Calculated properties

At the TPSS level, Ni3In2Se2 shandite shows a volume of 17 Å³ per atom. According to r2SCAN, La2Rh4FeBi3 in P-4m2 (remark: not the ground state) has a volume of 22 Å³ per atom. At the PBEsol level, pyrochlore Lu2V2O7 in Fd-3m shows a volume of 11 Å³ per atom. At the MACE-MPA-0 (machine-learned potential) level, Au5Al3 in P4/mmm shows a volume of 17 Å³ per atom. According to WC, CdGa4Sb4S in R3m (ε_[11-20] = +2.4%, uniaxial) has a volume of 29 Å³ per atom. At the MACE-MPA-0 (machine-learned potential) level, Fe5Pt4Ni4 in I4/m shows a volume of 13 Å³ per atom. At the PBEsol level, W2Si3C5 in Imm2 (-3% uniaxial strain along [010]) shows a volume of 11 Å³ per atom. At the r²SCAN+D4 level, Na4UO5 in I4/m shows a volume of 13 Å³ per atom. According to PET-MAD-S 1.6 (machine-learned potential), Hf2ZrTiN4 in C2/m (-1.5% biaxial strain in the (100) plane) has a volume of 11 Å³ per atom. At the r²SCAN+rVV10 level, Ge2Sb4SeTe7 in Pm shows a volume of 31 Å³ per atom. According to r²SCAN+D3(BJ), HfZrTaSe6 in Cm has a volume of 24 Å³ per atom. At the MACE-MPA-0 (machine-learned potential) level, Y2Pd6Al in C2/m shows a volume of 18 Å³ per atom. At the MACE-MPA-0+D3(BJ) (machine-learned potential) level, C3H5AuClN in P21/m (under 2 GPa) shows a volume of 12 Å³ per atom. At the SevenNet-l3i5 (machine-learned potential) level, Zr8Mo in I4/mmm (remark: doubtful: it relaxed to a cell whose proportions differ from the given one's by over 8%) shows a volume of 23 Å³ per atom. According to HSE06+D3, C2Cl4N3P in Cmcm (+1% biaxial strain in the (001) plane) has a volume of 21 Å³ per atom. At the LDA level, FeAlSn in I4mm (ε_biax = +2.25% in the (001) plane) shows a volume of 15 Å³ per atom.